First-principles data

| Crystal | Space group | System | Method | Remark | Surface energy [J m-2] |
|---|---|---|---|---|---|
| AlRhO3 (01-12) surface | R3c | - | DFT (r2SCAN) | may be polar | 1.7 |
| BeRh2O4 (100) surface | Pnma | - | DFT (r2SCAN) | - | 2.1 |
| Ag2BeSnS4 (100) surface | I-4 | - | DFT (r2SCAN) | - | 0.6 |
| AcCu8In7O16 (24-1) surface | C2/m | - | DFT (r2SCAN) | - | 0.7 |
| PbB2O4 (010) surface | Ama2 | - | DFT (r2SCAN) | - | 0.5 |
| TiSi2 | I41/amd | (116) surface | DFT (r2SCAN) | - | 1.6 |
| La11Rh4In9 | Cmmm | (010) surface | DFT (r2SCAN) | - | 1.0 |
| CaTe (21-30) surface | P6_3/mmc | - | r²SCAN+rVV10 | - | 0.4 |
| As3Se4 (001) surface | C2/m | - | r²SCAN+D4 | - | 0.1 |
| La3Nd2Ge3 | P63/mcm | (11-22) surface | DFT (r2SCAN) | - | 0.9 |
| Li2HgAl2S5 (100) surface | C2 | - | DFT (r2SCAN) | - | 0.5 |
| Ag2ZnSiTe4 (001) surface | I-4 | - | DFT (r2SCAN) | may be polar | 0.4 |
| LaLuSe3 (011) surface | P2_1/m | - | r²SCAN+rVV10 | perhaps lowered by a distortion | 0.9 |
| AlB2-type ThNi2 (10-12) surface | - | spin-restricted | DFT (r2SCAN) | - | 1.6 |
| Zr3NiN (131) surface | Cmcm | spin-restricted | DFT (r2SCAN) | - | 2.1 |
| Ni2Te (102) surface | P4/nmm | spin-restricted | DFT (r2SCAN) | - | 0.3 |
| PbMg8Hf7F48 (111) surface | Fm-3m | - | DFT (r2SCAN) | - | 0.8 |
| Tl2Sr4O7 (001) surface | Cmcm | - | DFT (r2SCAN) | - | 0.8 |
| Y3Ge8 (105) surface | Immm | - | DFT (r2SCAN) | - | 0.8 |
| Ti2GaGe2Sb (010) surface | Cmcm | - | DFT (r2SCAN) | - | 0.8 |
| Hf8N | P-3m1 | (02-21) surface | DFT (r2SCAN) | - | 2.0 |
| CsCl-type ScIr (211) surface | - | - | DFT (r2SCAN) | - | 2.3 |
| Ga16Al15Si2As31 (10-3) surface | Cm | - | DFT (r2SCAN) | - | 0.8 |
| ZrVIr (013) surface | Amm2 | - | DFT (r2SCAN) | - | 2.7 |
| BaW6O12 (3-1-24) surface | R-3 | - | DFT (r2SCAN) | - | 1.0 |
| Sr2Ca3O(O2)4 (103) surface | C2/m | - | DFT (r2SCAN) | - | 0.4 |
| CoRh2S4 | C2/m | (001) surface, no spin | r²SCAN+rVV10 | - | 1.2 |
| HfZnAlGe (010) surface | Pmmm | - | DFT (r2SCAN) | - | 1.1 |
| Ti3Pt2C2 (0001) surface | P-3m1 | - | DFT (r2SCAN) | - | 1.0 |
| Rb2Hf3Te7 (0001) surface | P6_3/m | - | r²SCAN+rVV10 | may be polar | 0.6 |
| Hf3GeSi5 (331) surface | Cmcm | - | DFT (r2SCAN) | - | 1.5 |
| Cs2NbI4F2 (301) surface | I4/mmm | - | r²SCAN+rVV10 | - | 0.2 |